FeTi<sub>3</sub>Sn<sub>2</sub>(PO<sub>4</sub>)<sub>6</sub> (P1, No. 1) | r²SCAN+U | formation enthalpy -2.58 eV/atom
FrRa<sub>2</sub>Zn<sub>2</sub>F<sub>9</sub> (R3m, No. 160) | r2SCAN meta-GGA | formation enthalpy -3.29 eV/atom